[r2SCAN + SOC] C10H6Cl2N2S2 (P-1, No. 2): energy separation of the spin-split valence bands = 0.00 meV, valence-band spin-splitting coefficient α = 0.00 eV Å, energy separation of the spin-split conduction bands = 0.00 meV, conduction-band spin-splitting coefficient α = 0.00 eV Å
[r2SCAN shifted to the HSE06 gap + SOC] Ba3Bi2(PO4)4 (C2/c): refractive index at 589 nm normal to the bc plane = 1.80, n_c(589 nm) = 1.86, b-axis refractive index at 589 nm = 1.86
[DFT (r2SCAN)] NbNiRhZn (I-4m2): average interband ε₂ between 800 and 2500 nm = 41
[r2SCAN+rVV10] C24H28B2CaN16O2 (P-1, No. 2): band gap pressure coefficient = -147 meV/GPa, calculated change in band gap per unit volumetric strain = 1.90 eV, calculated logarithmic volume derivative of the minimum direct bandgap = 1.37 eV, B = 12.9 GPa
[r2SCAN+rVV10] ULi2GeTe4 (P2/m, No. 10): E_hull = 59 meV per atom, cohesive energy of the solid = 3.71 eV per atom, crystal density = 6.24 g/cm^3, formation energy with SOC = -0.788 eV per atom
[DFT (r2SCAN)] Au5MgBaSi2 (P4/mmm, No. 123): average Bader volume of Ba = 27.6 Å³, average Bader volume of Mg = 6.0 Å³, average Bader volume of Au = 28.7 Å³, average Bader volume of Si = 12.8 Å³
[DFT (r2SCAN)] Sn3B3O7F (Pna21): average Bader volume of Sn = 28.1 Å³, average Bader volume of B = 1.5 Å³, average Bader volume of O = 15.9 Å³, average Bader volume of F = 16.8 Å³
[r2SCAN+rVV10] C11H13BrN2O2 (P21, No. 4): hole mass along the b-axis = 2.6 m₀